First-principles data

[r²SCAN+rVV10] Ba3SnO (Imma): ω_p = 0.47 eV, RMS Fermi velocity = 3.98 ×10⁵ m/s, ρλ = 940 ×10⁻¹⁶ Ω m², plasma frequency along the direction where it is lowest = 0.46 eV, ω_p,max = 0.48 eV, product of bulk resistivity and mean free path (ρ_0λ) along the optimal axis = 913 ×10⁻¹⁶ Ω m²
[r2SCAN] Sc2MnPtC (P4/mmm): average manganese spin moment with its induced spin polarisation included = 2.9 μ_B